Simulation summary

Q: What does Stillinger-Weber (force field) give for Zn2HgSe2Te (space group Cm) (+2.25% shear strain between [100] and [010]) (remark: without LO-TO splitting)?
A: The highest phonon wavenumber at q = 0 (without LO–TO splitting) is 321 1/cm.